Simulation summary

Q: What does GGA-PBEsol give for the band of the C-Si stretch of SiH bonded to C and two Cl (mixed with the skeletal bend at C bonded to four Si; one mode per cell) at the reacting site after the step SiH2Cl2(g) → SiHCl2* + H* (at the two atoms of one dimer (bare Si and bare C)) on clean Si(001)-2×1 (2.4 nm² cell) (remark: the product may have lower forms)?
A: The ν̃_harm is 800 1/cm.

Q: What does r²SCAN give for a carbon-on-silicon substitution paired with a nitrogen-on-oxygen substitution in low quartz (silica) (charge 0, C1 symmetry, local vibrational mode: the 4th highest of 4, in a phonon gap) (remark: its lab check passed, but had no case like this; may lie within the host's longitudinal optical band)?
A: The ν_harm is 887 1/cm.

Q: What does rev-vdW-DF2 give for the band of the bend of OH bonded to two Hf (the higher in wavenumber of 2 such; 3 modes per cell) on hydroxylated (-111) face of monoclinic-phase HfO2 with singly coordinated OH at 2.3 nm⁻² and bridging OH at 2.3 nm⁻² (simulation cell of 1.3 nm²) (remark: such values missed their lab check in r2SCAN+rVV10)?
A: The intensity-weighted mean harmonic frequency is 1079 1/cm.

Task: estimate the r2SCAN+rVV10 result for the band of the symmetric N-H stretch of weakly hydrogen-bonded NH2 bonded to Si (one mode per cell) at the reacting site after the step N-MoCl4* + NH3 → N-MoCl3(NH2)* + HCl (earlier: MoCl5 binds at N-H and loses Cl as HCl; one surface proton had also moved) on β-Si3N4(0001) with 6.0 NH2/nm² and 6.0 NH/nm² (simulation cell of 1.5 nm²) (remark: such values missed their lab check in r2SCAN+rVV10; the product may have lower forms).
Answer: ν̃_harm 3482 1/cm and harmonic frequency with H replaced by D 2519 1/cm

Q: What does GGA-PBEsol give for the band of the Al-O stretch of OH bonded to two Al (mixed with the motion of the slab's own bonds; one mode per cell) at the reacting site after the step O-H* + SiCl4 → O-SiCl3* + HCl on hydroxylated α-Al2O3(0001) surface with 15.3 bridging OH groups per nm² (simulation cell of 1.4 nm²) (remark: such values missed their lab check in r2SCAN+rVV10; the product may have lower forms; less sure, as it couples to atoms that were held)?
A: The ν̃_harm is 669 1/cm.